Crystal, Space group, System, Method, Remark, Substitution energy [eV]
orthorhombic RuTe2, -, "Fe_Ru, 1 in 8", PET-OMat-S (machine-learned potential), -, 0.53
rhombohedral AlF3, -, "Ga_Al, 1 in 8", r2SCAN, doubtful, 4.12
MoVN2, P63/mmc, "Ni_V, 1 in 8", r2SCAN+rVV10, -, 4.83
CdGe2SiTe5, P3m1, "Al substituting for Cd, 1 in 4", SevenNet-l3i5 (machine-learned potential), doubtful: it includes the strain energy of another functional's geometry, -0.77
IrTaSi, Pnma, "Ni_Ir, 1 in 8", PET-OMat-S (machine-learned potential), -, 0.43
TaS2, -, "P_S in a sheet, 1 in 24", PET-OMat-S (machine-learned potential), -, 1.91
ZrNbBa2O6, P4/mmm, "Ag_Ba, 1 in 8", MACE-MPA-0 (machine-learned potential), -, 4.35
TiVCN, R3m, "Fe_Ti, 1 in 7", AM05, doubtful: it includes the strain energy of another functional's geometry, 3.79
ordered InAs0.5P0.5, P3m1, "Cd_In (next to 1 As and 3 P), 1 in 18", r2SCAN, -, 0.99
hexagonal CdH2O2, -, "Ca_Cd, 1 in 9", LDA, doubtful: it includes the strain energy of another functional's geometry, -4.46
RbAu, Pm-3m, "Cd substituting for Au, 1 in 16", RPBE+D3, doubtful: it includes the strain energy of another functional's geometry, 0.08
BAlP2, P3m1, "Zn_Al, 1 in 9", PBE, -, 0.64